{"compound": "MnFe2Se4", "space_group": "C2/m", "method": "r2SCAN", "Mn 3d orbital occupancy per atom": 5.4, "mean energy of the filled manganese 3d states measured from the Fermi level [eV]": -3.35, "Fe 3d orbital occupancy per atom": 6.3, "mean energy of the filled iron 3d states measured from the Fermi level [eV]": -4.11, "Se 4p orbital occupancy per atom": 4.7, "mean energy of the filled selenium 4p states measured from the Fermi level [eV]": -3.35}
{"compound": "La10Bi3Sb3", "space_group": "P-62m", "method": "r²SCAN+rVV10", "Bi 6p orbital occupancy per atom": 3.5, "mean energy of the filled bismuth 6p states measured from the Fermi level [eV]": -2.52, "Sb 5s orbital occupancy per atom": 1.5, "mean energy of the filled antimony 5s states measured from the Fermi level [eV]": -9.28, "Sb 5p orbital occupancy per atom": 3.6, "mean energy of the filled antimony 5p states measured from the Fermi level [eV]": -2.58}
{"compound": "HfZr₂PdCu₂Al₃", "space_group": "Amm2", "method": "r2SCAN", "Cu 3d orbital occupancy per atom": 9.6, "mean energy of the filled copper 3d states measured from the Fermi level [eV]": -3.54, "Al 3p orbital occupancy per atom": 2.5, "mean energy of the filled aluminum 3p states measured from the Fermi level [eV]": -2.87}
{"compound": "KTl₂Cu₂F₇", "space_group": "I4/mmm", "method": "r²SCAN+U", "K 3p orbital occupancy per atom": 6.0, "mean energy of the filled potassium 3p states measured from the valence band edge [eV]": -11.44, "Tl 6s orbital occupancy per atom": 1.8, "mean energy of the filled thallium 6s states measured from the valence band edge [eV]": -2.71, "Tl 6p orbital occupancy per atom": 0.5, "mean energy of the filled thallium 6p states measured from the valence band edge [eV]": -3.55}
{"compound": "Mg₂Co₁₂P₇", "space_group": "P-6", "method": "r2SCAN", "Co 3d orbital occupancy per atom": 8.0, "mean energy of the filled cobalt 3d states measured from the Fermi level [eV]": -2.26, "P 3p orbital occupancy per atom": 3.8, "mean energy of the filled phosphorus 3p states measured from the Fermi level [eV]": -5.64}
{"compound": "La₂Si₄CN₆", "space_group": "Pnma", "method": "r2SCAN", "La 5d orbital occupancy per atom": 1.3, "mean energy of the filled lanthanum 5d states measured from the valence band edge [eV]": -2.63, "La 4f orbital occupancy per atom": 0.2, "mean energy of the filled lanthanum 4f states measured from the valence band edge [eV]": -1.65, "Si 3p orbital occupancy per atom": 1.3, "mean energy of the filled silicon 3p states measured from the valence band edge [eV]": -4.56}
{"compound": "NaYMgCl₆", "space_group": "P-31c", "method": "r²SCAN+rVV10", "Y 4d orbital occupancy per atom": 1.6, "Cl 3p orbital occupancy per atom": 5.6, "mean energy of the filled chlorine 3p states measured from the valence band edge [eV]": -1.29}
{"compound": "CsK3Zn2Sn2", "space_group": "Pm", "method": "r2SCAN", "Cs 5p orbital occupancy per atom": 6.0, "mean energy of the filled cesium 5p states measured from the valence band edge [eV]": -9.93, "K 3p orbital occupancy per atom": 6.0, "mean energy of the filled potassium 3p states measured from the valence band edge [eV]": -15.36, "Zn 3d orbital occupancy per atom": 10, "mean energy of the filled zinc 3d states measured from the valence band edge [eV]": -7.11}
{"compound": "Yb₃Pt₂Ga₉", "space_group": "Immm", "method": "r2SCAN", "Ga 4s orbital occupancy per atom": 0.9, "mean energy of the filled gallium 4s states measured from the Fermi level [eV]": -7.10, "Ga 4p orbital occupancy per atom": 2.1, "mean energy of the filled gallium 4p states measured from the Fermi level [eV]": -3.64}
{"compound": "HfNbSb", "space_group": "Pmmn", "method": "r2SCAN", "Sb 5p orbital occupancy per atom": 3.5, "mean energy of the filled antimony 5p states measured from the Fermi level [eV]": -4.28}
{"compound": "Sr₃CaSb₂", "space_group": "Immm", "method": "r²SCAN+rVV10", "Sb 5s orbital occupancy per atom": 1.8, "mean energy of the filled antimony 5s states measured from the Fermi level [eV]": -9.26, "Sb 5p orbital occupancy per atom": 5.0, "mean energy of the filled antimony 5p states measured from the Fermi level [eV]": -2.41}
{"compound": "FePt₂Cu", "space_group": "R-3m", "method": "r2SCAN", "Fe 3d orbital occupancy per atom": 6.6, "mean energy of the filled iron 3d states measured from the Fermi level [eV]": -3.32, "Pt 5d orbital occupancy per atom": 9.0, "mean energy of the filled platinum 5d states measured from the Fermi level [eV]": -3.84, "Cu 3d orbital occupancy per atom": 9.8, "mean energy of the filled copper 3d states measured from the Fermi level [eV]": -2.55}
{"compound": "SrEuBr₂F₂", "space_group": "P4mm", "method": "r²SCAN+rVV10", "F 2p orbital occupancy per atom": 5.7, "mean energy of the filled fluorine 2p states measured from the valence band edge [eV]": -7.46}
{"compound": "C₃H₉Cl₂PPt", "space_group": "P2₁/c", "method": "r²SCAN+rVV10", "Pt 5d orbital occupancy per atom": 8.7, "mean energy of the filled platinum 5d states measured from the valence band edge [eV]": -1.79, "C 2p orbital occupancy per atom": 3.6, "mean energy of the filled carbon 2p states measured from the valence band edge [eV]": -4.82, "P 3p orbital occupancy per atom": 2.7, "H 1s orbital occupancy per atom": 0.6}
{"compound": "AgInTeSe", "space_group": "Cc", "method": "r²SCAN+rVV10", "Ag 4d orbital occupancy per atom": 9.9, "mean energy of the filled silver 4d states measured from the valence band edge [eV]": -3.59, "In 5s orbital occupancy per atom": 1.1, "mean energy of the filled indium 5s states measured from the valence band edge [eV]": -6.22, "In 5p orbital occupancy per atom": 1.6, "Te 5s orbital occupancy per atom": 1.7}
{"compound": "BiCrIrO₆", "space_group": "P4₂nm", "method": "r²SCAN+U", "Bi 6s orbital occupancy per atom": 1.2, "mean energy of the filled bismuth 6s states measured from the Fermi level [eV]": -9.79, "Bi 6p orbital occupancy per atom": 1.1, "mean energy of the filled bismuth 6p states measured from the Fermi level [eV]": -5.92, "Cr 3d orbital occupancy per atom": 4.0, "mean energy of the filled chromium 3d states measured from the Fermi level [eV]": -3.24}